compound & space group & system & theory & near-Fermi-level density of states (DOS, window half-width ≈ 0.2 eV) [states/eV per atom] \\
\hline
WMoSi4 & Cmmm & (010) surface, 7.9 Å film & GGA-PBE & 0.487 \\